First-principles data

free-standing (100) slab of polar orthorhombic (Pca21) HfO₂ with 6 cation layers, polar axis c, 1×2 cell, bare, doped with 1 Nb for Hf and 1 N for O per 51 Å² cell, dopants in the middle layers | one-shot HSE06 on r2SCAN+rVV10 orbitals and geometries (remark: not checked against measurements; the doped film is only metastable) | Nb incorporation energy from monoclinic NbON with monoclinic HfO₂ formed: 0.516 eV per Nb
unsupported 6-cation-layer ZrO₂ (001) slab cleaved from the monoclinic P21/c phase, 2×1 cell, bare, 1 Nb on Zr sites and 1 N on O sites per 54 Å² cell, dopants in the middle layers | r2SCAN+rVV10 (remark: not checked against measurements) | Nb incorporation energy from monoclinic NbON with monoclinic ZrO₂ formed: 0.544 eV per Nb | magnitude of the doping-induced change in the vacuum-level step: 0.17 eV